rhombohedral moly disulfide, Ir_Mo, dopant-favourable growth limit, (Δμ_Ir, Δμ_Mo) = (-0.39, -1.77) eV with respect to the elements | r2SCAN+rVV10 with HSE06 band edges (remark: not checked against measurements) | formation energy at the VBM for charge state +3: 2.95 eV | formation energy at the VBM for charge state +2: 2.56 eV | formation energy at the VBM for charge state +1: 2.43 eV | formation energy at the VBM for charge state 0: 2.99 eV | formation energy at the VBM for charge state -1: 3.82 eV | formation energy at the VBM for charge state -2: 5.26 eV
bond-breaking step CH3CH2I* → CH3CHI* + H* on fluorine-precovered molybdenum (110), 10.7 F nm⁻², supercell area of 1.12 nm² | RPBE//rev-vdW-DF2 (remark: the layer has a lower arrangement that the search missed; the layer rearranges into a higher form than its reference, and a lower one may exist) | activation barrier relative to the adsorbed reactant: 1.62 eV
Si(111), with one Cl on each top Si atom, O atom (bonded to 2 Si of the surface; one of 2 alike) of reacted RuO4 (split into ClO2Ru (with Cl from the slab, on Si) and 2 × O (on Si)), coverage 0.87 per nm² | r2SCAN ΔSCF on r2SCAN+rVV10 geometries (remark: not checked against measurements; other products may be lower) | O 1s binding energy shift relative to O bonded to Ru in gas-phase RuO4: -2.62 eV | O 1s CLS in the initial-state approximation, relative to O bonded to Ru in isolated RuO4 molecules: -1.58 eV | O 1s BE shift due to final-state effects, referenced to O bound to Ru in RuO4 vapor: -1.04 eV
TaN (space group P-6m2), Cl migration by the interstitial mechanism, at rest Cl takes a site of N and pushes that atom out | PBEsol on rescaled r2SCAN geometries (remark: not checked against measurements; the small cell strains the interstitial, raising its energy; the small cell strains the saddle, raising its energy; a lower path may have been missed; reaching this path from the most stable site may cost more) | 3D migration energy barrier Em without zero-point correction: 4.13 eV | migration energy Em for three-dimensional diffusion including r2SCAN ZPE: 4.11 eV
CH3CCHNCH3 adsorbed on the Al/Cu-terminated (101) surface of θ-CuAl2 | r2SCAN+rVV10//rev-vdW-DF2 (remark: the same calculation in rev-vdW-DF2 missed its lab check; the surface itself rearranges) | formation energy (gas-phase references: CH4, NH3, H2): 3.89 eV
polar orthorhombic (Pca21) Hf0.5Zr0.5O2 with Se on 6.25% of the anion sites, stress-free, one quasi-random Hf16Zr16O60Se4 cell | r2SCAN+rVV10 | average QTAIM atomic charge of Hf: 2.68 e | average QTAIM atomic charge of Zr: 2.64 e | average QTAIM atomic charge of O: -1.35 e | average QTAIM atomic charge of Se: -1.04 e
an O vacancy with added Cl near the interface of amorphous HfO2 on amorphous SiO2, 1.2 Å into the amorphous HfO2 from interface 1 | DFT-HSE06 (remark: one site in one model) | total spin magnetization in charge state -1: 0.00 μB | minimum bond length at the Cl atom (Cl–Hf bond), charge state -1: 2.526 angstrom | Q(Cl) from IAO analysis, charge state -1: -0.26 e
zircon-type ZrSiO4, V_Si, total magnetic moment 0 μB for q = -2 and 1 μB for q = -3, metastable configuration at q = -2 | HSE06 + one-dimensional multiphonon theory (remark: one charge is never the lowest (negative U); a lower electronic state was found; the carrier changes its orbital on the way; one vibration describes it poorly; near or past the s-wave limit, so it only shows fast capture; such values missed their lab check badly, and real capture can be far faster) | direct nonradiative multiphonon hole capture cross section at T = 300 K, initial charge state -3: 1.9e-12 cm² | direct nonradiative multiphonon hole capture cross section at T = 150 K, initial charge state -3: 3.5e-12 cm² | direct nonradiative multiphonon hole capture cross section at T = 450 K, initial charge state -3: 1.3e-12 cm² | Cp (300 K, direct multiphonon capture, defect charge q = -3 before capture): 1.1e-05 cm³/s | Ea of the hole-capture cross-section σp(T) around 300 K (initial charge state q = -3): -0.02 eV
LaAlO3 (amorphous), reaction La-O + H2 → La-H + H-O of one molecule with one La-O bond, one site selected for a low-lying product, d(La–O) = 2.22 Å, ∠La–O–La = 118° and 127° involving this bond, attacked La with 6 O neighbors, leaving O with 3 La | PBE0-D3(BJ) on r2SCAN+rVV10 geometries (remark: barely checked against measurements; a learned potential made the glass; probably about 0.2 eV too low, to judge by coupled cluster on molecules; the search is unsure in glasses with a metal; the attacked bond doesn't fully break) | E(TS) − E(free molecule) − E(empty glass): 0.46 eV | reaction barrier measured from the molecule's most stable state beside the bond: 0.47 eV
Si-site C complexed with H in the vicinity of the Si(001)–HfO2 interface, interface 1 (HfO2 on the upper Si(001) face), 3.2 Å into the Si | HISS (remark: one site in one model; the passivant doesn't stay bonded at the defect; its depth differs with its charge; not checked against measurements) | binding energy relative to an isolated H atom with the Fermi level at the Si valence band maximum (positive = bound): 3.69 eV | binding energy relative to an isolated H atom with the Fermi level at Si midgap (positive = bound): 2.98 eV
elemental rhodium (space group Fm-3m), adsorbed H* on the (111) facet, unreconstructed stepped (332) surface with 12.3 Å wide terraces separated by close-packed, {111}-microfaceted B steps, one H every 8.0 Å along the step direction | DFT-PBEsol (remark: the same calculation in r2SCAN+rVV10 missed its lab check; the binding is too near zero to tell its sign) | energy gain on moving from the preferred terrace site to the preferred step site (positive if more stable at the step): 0.02 eV | change in step energy per unit length on moving H from the terrace to the step: -3 meV/Å | log10 of the step-to-terrace site occupancy ratio (most stable site of each, dilute Boltzmann estimate at 25 °C): 0.4 | log10 of the step-to-terrace site occupancy ratio (most stable site of each, dilute Boltzmann estimate at 200 °C): 0.2 | log10 of the step-to-terrace site occupancy ratio (most stable site of each, dilute Boltzmann estimate at 400 °C): 0.2
β-Si3N4 (space group P63/m), O on N's site next to a vacancy of N, on the N site with 3 Si neighbours at a mean 1.73 Å and the N site with 3 Si neighbours at a mean 1.74 Å, net spin 0 μB at charge +2 and 1 μB at charge +1, in a metastable form at charge +2 | HISS (remark: one charge is never the lowest (negative U); the pair isn't bound at some charges; such values missed their lab check) | emission FWHM at 0 K for electron capture in charge state +2: 0.57 eV | luminescence band width at 0 K for capture of a hole by the defect with charge +1: 0.54 eV